Calculated properties

crystal; symmetry; system; functional; remark; result; experiment
B2 MnPd; Pm-3m; +1.8% shear strain between [110] and [001]; PBEsol+SOC; not the ground state; magnetic moment 2.20 μB per atom; -
tetragonal Zr2GaSb3 (zirconium gallium antimonide); P-4m2; -; SevenNet-0 (machine-learned potential); without LO-TO splitting; highest Γ-point phonon frequency 170 cm⁻¹; -
WRuCu2; I4/mmm; -; r²SCAN; -; resistivity ρ at 300 K 18.2 μΩ cm; -
monoclinic TlSbF4; C2; +2% biaxial strain in the (001) plane; HISS; -; lowest optical phonon frequency at Γ (imaginary shown as negative) 38.23 cm⁻¹; -
Cs2AgBiCl6 double perovskite; Fm-3m; -; r²SCAN; -; theoretical energy gap 2.20 eV; band gap = 2.77 eV (double perovskite)
tetragonal Cd2SnPbBi4 intermetallic; I-4; -; WC; doubtful: it includes the strain energy of another functional's geometry; formation energy from the elements 0.15 eV per atom; -
monoclinic Pd5AuAg2 intermetallic; P2/m; -; OFR2; -; near-Fermi-level density of states (DOS, window half-width ≈ 0.2 eV) 1.070 states/eV per atom; -
Be2Zn3S2Te3; R3m; -; PBEsol; without LO-TO splitting; highest Γ-point phonon frequency 506 cm⁻¹; -
monoclinic ScIn2YN4 (scandium indium yttrium nitride); C2/m; -; PBEsol; -; K_0 182 GPa; -
PbO; I4/m; +3.6% shear strain between [100] and [001]; rVV10; without LO-TO splitting; highest Γ-point phonon frequency 475 cm⁻¹; -
orthorhombic SrO2 (strontium oxide); Immm; at 2.5 GPa; optB88-vdW; -; theoretical direct band gap 2.046 eV; -
wurtzite BeTe; P6_3mc; -; PBEsol; -; atomic volume 22.1 A^3/atom; -
LuAu2GaS4; I-4; -; HSE06; -; theoretical energy gap 1.78 eV; -
Hf2TiRu3Fe3Si3; Imm2; -; PBEsol; -; atomic volume 13.1 A^3/atom; -
chalcopyrite CdSnSb2; -; -; PET-MAD-S 1.6+D3(BJ) (machine-learned potential); -; lowest optical phonon frequency at Γ (imaginary shown as negative) 36.13 cm⁻¹; -
monoclinic Cd7Se2Te5; C2/m; -; AM05; -; near-Fermi-level density of states (DOS, window half-width ≈ 0.4 eV) 0.302 states/eV per atom; -
H4NF; P63mc; -; HSE06; -; theoretical direct band gap 8.118 eV; -
tetragonal Hf4Ta3WSi4 (hafnium tantalum tungsten silicide); I-42m; -; PBEsol; doubtful: the cell and its end members may not have kept one structure; HfTaSi–HfWSi mixing energy (P4/nmm endmembers as reference) -26.75 meV atom⁻¹; -
trigonal Ta3MoZn2C2 (tantalum molybdenum zinc carbide); P3m1; -; rev-vdW-DF2; -; near-Fermi-level density of states (DOS, window half-width ≈ 0.2 eV) 0.314 states/eV per atom; -
trigonal Sc2MnCo2Sn intermetallic; P-3m1; -; PBEsol; without LO-TO splitting; highest Γ-point phonon frequency 271 cm⁻¹; -
tetragonal TiCuAl2 intermetallic; P4/mmm; -; HISS; -; theoretical energy gap 0.00 eV; -
La4O; Pm-3m; -0.8% biaxial strain in the (110) plane; HSE06; -; theoretical energy gap 0.00 eV; -
trigonal ordered W0.5Mo0.5S1.5Se0.5; P3m1; +3.6% uniaxial strain along [0001]; PBEsol+DMFT; -; "highest long-lived on-site d-electron moment in the paramagnetic (PM) phase 0.000 μ_B; max. instantaneous d moment 1.729 μ_B"; -
hexagonal GaS (gallium sulfide); P6_3/mmc; -; RPA@r2SCAN; -; total energy with respect to the R3m structure 421.7 meV atom⁻¹; -